Calculated properties

[DFT-r2SCAN] ideal TaN crystal with the WC structure, pure uniaxial strain normal to (0001) at 0 K, in the smallest cell, which cannot slip: mean lateral stress (at the highest normal stress, tension positive) = 9.4 GPa